Calculated properties

1. monoclinic HfO2, Sn atom occupying a Hf lattice site complexed with a N interstitial, charge 0, spin 1/2, about C1 symmetry, nucleus: Hf with 6 O at 2.03 to 2.23 Å and 1 N at 2.41 Å, 2.41 Å from the atom with the most spin: r2SCAN on HSE06 geometries spin density integrated over the atom's Voronoi cell 0.026 electrons